DFT results

r2SCAN+rVV10 predicts that H2O adsorbed on a full inhibitor layer of methanesulfonic acid (bound by MeSO3H → CH3SO3* + ½ H2; 5.7 per nm²) on clean ruthenium (0001) surface (supercell area of 1.57 nm²) (remark: the reference surface relaxed to a lower form) has a minimum H(molecule)–O(surface) distance of 1.76 Å and a Q_Bader(adsorbate) of -0.03 e.

r2SCAN+rVV10 predicts that H2O adsorbed on a full inhibitor layer of butylphosphonic acid (bound by BuPO3H2 + H* → PC4H10O3* + H2; 5.1 per nm²) on H-capped silicon (100)-(2×1) surface, one H on each atom of the dimers (supercell area of 1.18 nm²) has a minimum H(molecule)–O(surface) distance of 1.83 Å.

r2SCAN+rVV10 gives H2 adsorbed on model native oxide of copper, Cu2O(100) with 5.6 bridging OH per nm², holding the surface product of O-H* + WF6 → O-WF5* + HF (supercell area of 1.43 nm²) a minimum H(molecule)–O(surface) distance of 2.56 Å and a Q_Bader(adsorbate) of 0.00 e.

r2SCAN+rVV10 predicts that tricarbonyl(trimethylenemethane)ruthenium adsorbed on a full inhibitor layer of butylphosphonic acid (bound by BuPO3H2 → PC4H10O3* + H*; 2.8 per nm²), less one molecule per cell, on wurtzite-type CoO(0001) surface with a bridging OH coverage of 5.7 nm⁻² (model of the native oxide of Co) (supercell area of 1.40 nm²) has a minimum H(molecule)–O(surface) distance of 2.40 Å, an elevation of the precursor's Ru above the highest non-hydrogen atom of the undisturbed layer of -1.5 Å and a Q_Bader(adsorbate) of -0.02 e.

r2SCAN+rVV10 predicts that H2O adsorbed on a full inhibitor layer of acetic acid (bound by AcOH → C2H3O2* + ½ H2; 7.2 per nm²) on clean platinum (111) surface (supercell area of 1.67 nm²) (remark: includes a rearrangement of the surface) has a minimum H(molecule)–O(surface) distance of 1.75 Å and a Q_Bader(adsorbate) of -0.02 e.

r2SCAN+rVV10 predicts that H2 adsorbed on a full inhibitor layer of acetic acid (bound by AcOH → C2H3O2* + ½ H2; 5.6 per nm²) on clean TiN(100) (supercell area of 1.78 nm²) has a minimum H(molecule)–O(surface) distance of 2.81 Å and a Q_Bader(adsorbate) of 0.00 e.

r2SCAN+rVV10 gives H2 adsorbed on amorphous MoO3 with 4.1 OH per nm² (a model of molybdenum's native oxide), carrying the product of O-H* + Ru(tmm)(CO)3 → O-Ru(CO)3(tmm·H)* (1.46 nm² cell) (remark: one patch of a glass that a learned potential made) a minimum H(molecule)–O(surface) distance of 2.76 Å and a Q_Bader(adsorbate) of 0.01 e.

r2SCAN+rVV10 gives H2O adsorbed on a full inhibitor layer of butanal (bound by butanal → C4H7O* + H*; 3.8 per nm²) on bare C54-TiSi2(001) (1.57 nm² cell) (remark: the slab has a lower form) a minimum H(molecule)–O(surface) distance of 1.87 Å and a Q_Bader(adsorbate) of -0.03 e.